CoNi2Si6 (P-3m1, trigonal), Zn substitutional on Ni (ZnNi), on 1 of 8 sublattice sites by GGA-PBEsol -> lattice parameter a 3.796 Å, lattice constant c 9.387 Å, ⟨d_NN⟩ (dopant site, 8-fold coordination) 2.443 Å, lattice volume change on a per-atom basis 2.323 %
MnGaGe (P4/nmm), (100) surface, 9.9 Å film by r²SCAN -> workfunction 4.53 eV
BaSr2Sn3O9 (P-3m1, trigonal) by GGA-PBE (remark: doubtful) -> hole conductivity effective mass (directional harmonic mean) 1.035 m₀
HfSiO4 (F-43m, cubic), (110) surface, film thickness 5.9 Å by GGA-PBE -> electron affinity 3.16 eV